Calculated properties

* α-Al2O3 (0001) (hydroxylated, bridging OH: 15.3 nm⁻²), C atom (in a molecule with no bond to the surface; bonded to 2 H, N and C) of intact adsorbed BuNH2, surface coverage 0.73 nm⁻²: r2SCAN ΔSCF on r2SCAN+rVV10 geometries (remark: not checked against measurements) core-level C 1s binding-energy shift (relative to C bonded to 2 H, N and C in gaseous BuNH2) -0.89 eV, initial-state part of the C 1s shift (relative to C bonded to 2 H, N and C in gaseous BuNH2) 0.03 eV, final-state (screening) part of the C 1s shift (relative to C bonded to 2 H, N and C in gaseous BuNH2) -0.92 eV
* hexagonal CdS, substitutional bismuth on the sulfur site, each chemical potential set to the energy per atom of the pure element: HSE06 hybrid DFT (remark: not checked against measurements) formation energy with Fermi level in mid gap 3.47 eV, most stable charge with Fermi level in mid gap 0.00 e, formation energy with Fermi level at valence band top (charge +3) 1.33 eV, formation energy with Fermi level at valence band top (charge +1) 2.56 eV, formation energy with Fermi level at valence band top (charge 0) 3.47 eV, formation energy with Fermi level at valence band top (charge -1) 4.92 eV
* reaction Rh(EtCp)(cod)* → Rh(cod)* + (EtCp)* on Rh(111) precovered with 7.6 O per nm², 1.57 nm² cell, cod: 1,5-cyclooctadiene: RPBE//rev-vdW-DF2 (remark: the layer has a lower arrangement that the search missed; the layer rearranges into a higher form than its reference, and a lower one may exist; the search may have missed a lower arrangement of the layer; the clean surface's value is doubtful; the saddle is mainly another motion than the bond's breaking; it binds differently on the clean surface) energy of the transition state less that on the clean surface, both relative to the gas 0.98 eV
* amorphous In-Ga-Zn-O (In:Ga:Zn = 3:2:1), O atom (bonded to 2 Ga and 2 Zn at 1.88 to 2.11 Å), undefected host, quenched structure no. 4: r2SCAN meta-GGA (remark: such values missed their lab check; a learned potential made the glass) quadrupole coupling C_Q of ¹⁷O -2.67 MHz, field-gradient asymmetry η 0.84